Computed values

LAK on r2SCAN geometries gives a Ga atom (bonded to 4 O; 3.69 Å from the defect) at an O vacancy (charge +2; the missing O was bonded to 1 In and 2 Ga; nearest metals In at 2.5 Å, Ga at 2.6 Å, Ga at 2.8 Å, Zn at 3.3 Å and Zn at 3.3 Å) in low-density a-InGaZnO$_{4}$ model with ρ = 4.75 g·cm⁻³ (remark: such values missed their lab check; a learned potential made the glass; the sign means little, as η is near 1) a ⁷¹Ga NMR quadrupolar coupling parameter C_Q of 11.6 MHz.